Compound & Space group & Theory & K0 [GPa] & experiment \\
\hline
Pb5CdSe6 & C2/m, no. 12 & PET-MAD-S 1.6 (machine-learned potential) & 48 & - \\
zinc-blende GaP & F-43m, no. 216 & AFQMC & 94 & bulk modulus 89 GPa (cubic) \\
Cs2PtF2Br2 & Pmm2 & PBEsol & 13 & - \\
ScAuO & P4/nmm, no. 129 & PBEsol & 108 & - \\
CaLaZnNbO6 & P1, no. 1 & PBEsol & 152 & - \\
Ca4AsBiO & I4mm, no. 107 & PET-OMat-S+D3(BJ) (machine-learned potential) & 51 & - \\
ZnSc2InN & P4/mmm, no. 123 & MACE-MPA-0 (machine-learned potential) & 90 & - \\
W2NbSi6 & Fmmm, no. 69 & PBEsol & 215 & - \\
CsNaLi2Te2 & P4mm, no. 99 & PBEsol & 16 & - \\
HfW2NbSi4 & Pm, no. 6 & PBEsol & 205 & - \\
Ni2AuAg & Fm-3m, no. 225 & LDA & 199 & - \\
SrCaAu2Ga2 & P-3m1, no. 164 & SevenNet-0 (machine-learned potential) & 47 & - \\